At the DD-RSH-CAM level, Cu on Ga's site in zinc-blende GaSb (F-43m) shows a d_min(Cu–Sb), q = 0 of 2.50 Å, an off-centre displacement of the Cu atom at charge 0 of 0.05 Å, a d_min(Cu–Sb), q = -1 of 2.51 Å, an off-centre displacement of the Cu atom at charge -1 of 0.06 Å, a d_min(Cu–Sb), q = -2 of 2.52 Å and an off-centre displacement of the Cu atom at charge -2 of 0.06 Å.